unsupported 8-cation-layer Hf₀.₅Zr₀.₅O₂ (011) slab cleaved from the antipolar Pbca phase, bare slab with cations ordered in alternating Hf and Zr planes, Miller indices for a 10.0 × 5.2 × 5.1 Å cell | r2SCAN+rVV10 (remark: not checked against measurements) | surface excess stress parallel to the cell edge of length 7.29 Å (positive values indicate tension) 5.53 N/m | surface stress component perpendicular to the 7.29 Å axis (positive in tension) -0.68 N/m | magnitude of the surface shear stress along the 7.29 Å cell edge 1.70 N/m